{"compound": "amorphous In-Zn mixed oxide with a molar In-to-Zn ratio of 2:1", "system": "O atom (neighbours Zn at 2.16 Å (which has 5 O), In at 2.27 Å (6 O), In at 2.28 Å (5 O), In at 2.28 Å (5 O), In at 2.34 Å (5 O); 2.38 Å from the defect) at an O vacancy holding one H (charge +1; as H on metal; the missing O was bonded to 3 In; nearest metals In at 2.0 Å, In at 2.3 Å, In at 2.4 Å, In at 3.1 Å and In at 3.2 Å)", "method": "r2SCAN ΔSCF", "remark": "not checked against measurements; a learned potential made the glass; the structure isn't a minimum in HSE06; without the cell's charged background, about 0.2 eV higher per unit of positive charge", "core-level O 1s binding-energy shift (relative to its element's mean in the defect-free film) [eV]": 0.35}
{"compound": "cubic InP", "space_group": "F-43m", "system": "carbon incorporated on the phosphorus sublattice complexed with cadmium incorporated on the indium sublattice, charge -1, C3v symmetry, local vibrational mode: the highest of 2, 2-fold degenerate", "method": "DFT (r2SCAN)", "remark": "a nearby empty level may soften the modes too much; may depend on the cell's size and k-points", "harmonic wavenumber [cm-1]": 531, "harmonic wavenumber (¹³C in place of ¹²C at the defect's C) [cm-1]": 511}